Calculated properties

| crystal | symmetry | functional | result |
|---|---|---|---|
| Li<sub>2</sub>CaGeO<sub>4</sub> | No. 121 | HSE06 | calculated E<sub>g</sub> (direct) 6.23 eV; calculated band gap with SOC 6.17 eV |
| Ba<sub>4</sub>Mg(CN<sub>2</sub>)<sub>4</sub>F<sub>2</sub> | No. 14 | HSE06 | calculated E<sub>g</sub> (direct) 4.98 eV |